DFT results

crystal	symmetry	case	functional	remark	result
VMoW$_{2}$O$_{8}$(010)	Cmm2	10.2 Å thick	DFT (r2SCAN)	-	surface energy γ 1.39 J m-2
Bi8SeS5Te6	Pm	-	PET-MAD-S 1.6+D3(BJ) (machine-learned potential)	-	volume per atom 30.2 Å3/atom
Al$_{5}$Cu$_{3}$Co	I-4m2	-	PET-OMat-S (machine-learned potential)	-	elastic constant C$_{44}$ 13.98 GPa; Voigt-Reuss-Hill Poisson ratio ν$_{VRH}$ 0.399; longitudinal sound speed in the polycrystalline material 5.235 km s⁻¹; shear sound speed (polycrystalline) 2.143 km s⁻¹; Debye temperature from elastic wave velocities 290.0 K
Cd4Zn4S3Se5	P3m1	Cu substituting for Zn (site 2 of 4), 1 in 12	DFT (r2SCAN)	doubtful: the moment doesn't fit the electron count, so bands are partly filled on this k-mesh	total magnetic moment per cell 0.720 μ_B; largest atomic spin magnetic moment 0.239 μ_B
GaIn$_{5}$P$_{6}$	C222	neutral P vacancy (next to 1 Ga and 3 In), calculated in a cell of 24 atoms	DD-r2SCANH	-	calculated maximum gap around the Fermi energy 0.642 eV; calculated energy of the lowest unoccupied state relative to the highest occupied state 0.000 eV
Ga$_{4}$Ag$_{3}$PdSrBa	I2$_{1}$2$_{1}$2$_{1}$	-	PET-MAD-S 1.6 (machine-learned potential)	-	shear sound speed (polycrystalline) 1.722 km s⁻¹; Debye temperature from elastic wave velocities 205.2 K
SnPtHf$_{6}$	Pm-3	-	hybrid DFT (HSE06)	-	mean density of states in a window of roughly ±0.4 eV centred on E$_{F}$ 0.649 states/eV per atom
Cu$_{2}$AgAu$_{3}$(101)	P4/mmm	10.9 Å thick	DFT (r2SCAN)	-	mean density of states in a window of roughly ±0.2 eV centred on E$_{F}$ 0.294 states/eV per atom
chalcopyrite copper thiogallate	I-42d	Rh replacing Cu, 1 in every 8 substituted	r2SCAN+rVV10	-	total magnetic moment per cell 2 μ_B; largest atomic spin magnetic moment 1.139 μ_B
AuIrV$_{6}$	Pm-3	neutral Ir-on-Au antisite defect, calculated in a cell of 32 atoms	hybrid DFT (HSE06)	-	mean density of states in a window of roughly ±0.4 eV centred on E$_{F}$ 0.686 states/eV per atom
TaGaOCl4	C2	sheet, 3 layers	TM	-	CBM depth below vacuum 5.08 eV
Zr$_{2}$ScBa$_{3}$O$_{9}$	P-3m1	Ca replacing Ba (site 2 of 2), 1 in every 6 substituted	DFT-PBEsol	-	ΔE$_{sub}$ 0.60 eV